Calculated properties

With HSE06 (relaxed in HSE06) + transition-state theory with r²SCAN prefactors, we obtain for hydrogen interstitial defect in a-In-Ga-O, In/Ga = 2/1 (mean of the samples) (remark: a learned potential made the glass; the activation energy is too high, to judge by measurements) a log10 D (cm²/s) at 100 °C, q = +1 of -18.4.

With r²SCAN + transition-state theory, we obtain for H interstitial defect in a-In-Ga-Sn-Zn-O (In:Ga:Sn:Zn = 2:1:1:2 at.) (N = 145 atoms, sample 1) (remark: a learned potential made the glass; the activation energy is too high, to judge by measurements on In-Ga-Zn oxides) a log10 D (cm²/s) at 100 °C, q = +1 of -18.3, a log10 D (cm²/s) at 200 °C, q = +1 of -14.7, a log10 D (cm²/s) at 300 °C, q = +1 of -12.4 and a log10 D (cm²/s) at 400 °C, q = +1 of -10.8.